First-principles data

monoclinic HfIn2S3 in P21/m by r2SCAN+rVV10 → colour CIELAB (L*) 70, colour CIELAB (a*) -1, colour CIELAB (b*) 2, colour CIELAB (C*) 3
Hf5CN4 in I4/m by DFT-r2SCAN → volume 11.8 Å³/atom
tetragonal ZnNiSc2 in P4/mmm by DFT-r2SCAN → reflectance (450 nm) 40 %, reflectance (550 nm) 36 %, reflectance (633 nm) 35 %, reflectance (650 nm) 37 %
hexagonal SrBi2O7B2 in P63/m by r2SCAN+rVV10 → bulk modulus 82 GPa